First-principles data

Formula	Space group	System	Theory	Result
niobium mononitride	P6_3mc, hexagonal	-	r²SCAN	density of states within about 0.2 eV of the Fermi level 0.266 states/eV per atom; mean Fermi velocity 3.417 10⁵ m/s
Pb2ZrNbO6	P4/mmm, tetragonal	biaxially strained by -1% in the (001) plane	PBEsol	volume 13.5 Å³ per atom